Calculations on ordered AlP0.5Sb0.5 (space group R3m) (at 4 GPa) with GGA-PBEsol (remark: without LO-TO splitting) yield a highest-frequency Γ mode without LO–TO splitting of 441 cm^-1.